DFT results

1. amorphous InGaZnO4 of low density (5.53 g/cm³), O atom (bonded to 1 In and 2 Ga; 3.27 Å from the defect) at interstitial H (charge -1; as a hydroxyl; nearest metals Ga at 2.4 Å, Zn at 2.5 Å, In at 3.1 Å, Ga at 3.4 Å and Zn at 3.6 Å): DFT-r2SCAN (remark: such values missed their lab check; a learned potential made the glass; metals trap two of the electrons, and in HSE06 such forms are almost never as stable as charge +1; includes a lasting rearrangement of the glass) electric quadrupole coupling constant C_Q of the O-17 nucleus 5.51 MHz, asymmetry parameter η of the electric field gradient tensor 0.20